## C2 Hf1 Ti1(11-20) slab (space group R-3m, No. 166), thickness t = 6.3 Å
DFT-LDA results
remark: doubtful
density of states N(E) averaged over approximately EF ± 0.2 eV: 0.228 states/eV per atom

## Cd7 S2 Se2 Te4 Zn1 (space group Pm, No. 6)
GGA-PBEsol results
mixing enthalpy with respect to R3m Cd4SSeTe2 and R3m Zn4SSeTe2: -2.491 meV atom⁻¹